Crystal	Symmetry	Method	Computed VBM–CBM gap [eV]
CaMn2O3	Immm	r2SCAN	0.91
tetragonal CoPtAg2Al4	P4mm, No. 99	PBEsol+DMFT	0.00